Mn3Nb6O11 [No. 164]
functional: CAM-B3LYP
remark: not the ground state
calculated widest DOS gap near the Fermi level EF: 4.109 eV
calculated HOMO-LUMO energy gap ΔEHL: 4.109 eV
maximum spin magnetic moment on a single atom: 4.409 μ_B

Ag2CdSnSe4 [I-42m]
functional: B1WC
calculated widest DOS gap near the Fermi level EF: 0.770 eV
calculated HOMO-LUMO energy gap ΔEHL: 0.770 eV